Calculated properties

[r2SCAN meta-GGA] amorphous In-Ga-Zn-O (In:Ga:Zn = 1:1:2), O atom (bonded to 2 Ga and 1 Zn; 3.54 Å from the defect) at interstitial H (charge -1; as H on metal; nearest metals Ga at 1.6 Å, Zn at 2.1 Å, Ga at 2.6 Å, Zn at 2.7 Å and Ga at 3.1 Å) (remark: such values missed their lab check; a learned potential made the glass; usually not the lowest form at this charge): ¹⁷O NMR quadrupolar coupling parameter C_Q = 4.68 MHz, quadrupolar asymmetry parameter ηQ = 0.88
[HSE06 on r²SCAN geometries] amorphous In-Ga-Zn oxide (In:Ga:Zn = 10:1:1), O atom (bonded to 4 In at 2.11 to 2.39 Å), defect-free, quenched sample 1 (remark: such values missed their lab check; a learned potential made the glass): ¹⁷O NMR quadrupolar coupling parameter C_Q = 3.52 MHz
[LAK on r²SCAN geometries] amorphous oxide of In and Ga in the atomic ratio 1:1, O atom (bonded to 3 In and 1 Ga; 2.90 Å from the defect) at interstitial H (charge -1; as H on metal; nearest metals In at 1.8 Å, Ga at 2.7 Å, In at 2.8 Å, Ga at 2.9 Å and Ga at 3.1 Å) (remark: such values missed their lab check; a learned potential made the glass; usually not the lowest form at this charge): ¹⁷O NMR quadrupolar coupling parameter C_Q = -2.38 MHz
[r²SCAN with semicore states] amorphous In-Ga-Zn-O (In:Ga:Zn = 5:1:3), O atom (bonded to 3 In and 1 Zn at 2.06 to 2.46 Å), no defects, quench #3 (remark: such values missed their lab check; a learned potential made the glass): ¹⁷O NMR quadrupolar coupling parameter C_Q = 3.40 MHz
[r²SCAN with semicore states] amorphous Ga2O3, O atom (bonded to 3 Ga at 1.85 to 1.95 Å), defect-free, quenched sample 2 (remark: such values missed their lab check; a learned potential made the glass): ¹⁷O NMR quadrupolar coupling parameter C_Q = 4.47 MHz
[r²SCAN with semicore states] a-InGaZnO₄ (cooling rate 270 K/ps), O atom (bonded to 1 In and 2 Ga at 1.84 to 2.21 Å), no defects, quench #3 (remark: such values missed their lab check; a learned potential made the glass): ¹⁷O NMR quadrupolar coupling parameter C_Q = 6.72 MHz
[HSE06 on r²SCAN geometries] amorphous In-Ga-Zn-O (In:Ga:Zn = 2:1:1), O atom (bonded to 1 In, 1 Ga and 1 Zn; 2.86 Å from the defect) at an O vacancy (charge 0; the missing O was bonded to 4 In; nearest metals In at 1.7 Å, In at 1.9 Å, In at 2.4 Å, In at 2.7 Å and In at 3.6 Å) (remark: such values missed their lab check; a learned potential made the glass): ¹⁷O NMR quadrupolar coupling parameter C_Q = 2.92 MHz
[HSE06 on r²SCAN geometries] amorphous In-Ga oxide (In:Ga = 1:5), O atom (bonded to 1 In and 2 Ga; 3.50 Å from the defect) at interstitial H (charge -1; as H on metal; nearest metals Ga at 1.7 Å, Ga at 1.8 Å, Ga at 2.3 Å, Ga at 2.8 Å and In at 3.3 Å) (remark: such values missed their lab check; a learned potential made the glass; usually not the lowest form at this charge): ¹⁷O NMR quadrupolar coupling parameter C_Q = 5.77 MHz
[HSE06 on r²SCAN geometries] amorphous oxide of In and Ga in the atomic ratio 3:1, O atom (bonded to 2 In and 1 Ga; 3.54 Å from the defect) at an O vacancy (charge +2; the missing O was bonded to 4 In; nearest metals In at 2.0 Å, In at 2.2 Å, In at 2.3 Å, In at 3.0 Å and Ga at 3.2 Å) (remark: such values missed their lab check; a learned potential made the glass): ¹⁷O NMR quadrupolar coupling parameter C_Q = 5.18 MHz
[r2SCAN meta-GGA] amorphous In-Ga-Zn-O (In:Ga:Zn = 1:3:2), O atom (neighbours Ga at 1.90 Å (which has 4 O), Ga at 2.04 Å (5 O), Zn at 2.05 Å (4 O); 2.38 Å from the defect) at an O vacancy (charge +2; the missing O was bonded to 2 In, 1 Ga and 1 Zn; nearest metals In at 2.1 Å, Ga at 2.2 Å, Zn at 2.5 Å, Zn at 3.6 Å and In at 3.6 Å) (remark: such values missed their lab check; a learned potential made the glass): ¹⁷O NMR quadrupolar coupling parameter C_Q = -3.95 MHz, quadrupolar asymmetry parameter ηQ = 0.54
[HSE06 on r²SCAN geometries] amorphous In-Ga-Zn oxide (In:Ga:Zn = 4:2:3), O atom (bonded to 2 In, 1 Ga and 1 Zn; 2.53 Å from the defect) at interstitial H (charge -1; as H on metal; nearest metals Zn at 1.7 Å, In at 2.0 Å, Ga at 2.5 Å, Zn at 3.0 Å and In at 3.1 Å) (remark: such values missed their lab check; a learned potential made the glass; usually not the lowest form at this charge; includes a lasting rearrangement of the glass): ¹⁷O NMR quadrupolar coupling parameter C_Q = 3.25 MHz
[r2SCAN meta-GGA] amorphous oxide of Ga and Zn in the atomic ratio 5:1, O atom (of a hydroxyl; neighbours Ga at 1.88 Å (which has 4 O), Ga at 2.00 Å (5 O); H at 0.975 Å; 0.97 Å from the defect) at interstitial H (charge -1; as a hydroxyl; nearest metals Ga at 2.4 Å, Ga at 2.6 Å, Ga at 2.6 Å, Ga at 2.8 Å and Zn at 2.8 Å) (remark: such values missed their lab check; a learned potential made the glass; it may ionize in a larger cell; metals trap two of the electrons, and in HSE06 such forms are almost never as stable as charge +1; includes a lasting rearrangement of the glass): ¹⁷O NMR quadrupolar coupling parameter C_Q = 7.07 MHz, quadrupolar asymmetry parameter ηQ = 0.64
[LAK on r²SCAN geometries] amorphous In-Ga-Zn-O (In:Ga:Zn = 4:1:1), O atom (bonded to 2 In, 1 Ga and 1 Zn; 2.70 Å from the defect) at an O vacancy (charge +2; the missing O was bonded to 3 In and 1 Ga; nearest metals In at 2.2 Å, In at 2.3 Å, In at 2.4 Å, Ga at 2.4 Å and In at 3.1 Å) (remark: such values missed their lab check; a learned potential made the glass): ¹⁷O NMR quadrupolar coupling parameter C_Q = -2.36 MHz
[r2SCAN meta-GGA] amorphous oxide of In and Zn in the atomic ratio 1:2, O atom (bonded to 1 In and 3 Zn; 3.08 Å from the defect) at interstitial H (charge -1; as H on metal; nearest metals Zn at 1.6 Å, In at 2.0 Å, Zn at 2.3 Å, Zn at 2.8 Å and In at 3.3 Å) (remark: such values missed their lab check; a learned potential made the glass; usually not the lowest form at this charge): ¹⁷O NMR quadrupolar coupling parameter C_Q = -1.51 MHz, quadrupolar asymmetry parameter ηQ = 0.67
[LAK on r²SCAN geometries] amorphous In-Ga-Zn-O (In:Ga:Zn = 3:2:1), O atom (bonded to 2 In and 1 Ga at 1.88 to 2.24 Å), no defects, quench #1 (remark: such values missed their lab check; a learned potential made the glass): ¹⁷O NMR quadrupolar coupling parameter C_Q = 4.93 MHz
[r2SCAN meta-GGA] amorphous In-Zn oxide (In:Zn = 5:1), O atom (bonded to 4 In; 3.02 Å from the defect) at an O vacancy (charge +2; the missing O was bonded to 4 In and 1 Zn; nearest metals Zn at 2.2 Å, In at 2.5 Å, In at 2.6 Å, In at 2.7 Å and In at 2.8 Å) (remark: such values missed their lab check; a learned potential made the glass): ¹⁷O NMR quadrupolar coupling parameter C_Q = -2.01 MHz, quadrupolar asymmetry parameter ηQ = 0.61